Simulation summary

1. monoclinic hafnia (P21/c, monoclinic), defect pair of scandium incorporated on the hafnium sublattice and lutetium incorporated on the hafnium sublattice, charge -1, spin 1/2, about C1 symmetry, nucleus: O with 3 Hf at 2.04 to 2.19 Å, 2.71 Å from the atom with the most spin: HSE06 (remark: this charge is never the stable one) isotropic hyperfine interaction with the oxygen-17 nucleus -10.9 MHz, ¹⁷O anisotropic HFCC A_aniso (A∥ = A_iso + 2A_aniso) -8.87 MHz, N↑ − N↓ in the atom's Voronoi cell 0.050 electrons, l = 0 projected spin population in the atom's PAW sphere 0.002 electrons, site-projected net spin of p character (PAW sphere) 0.046 electrons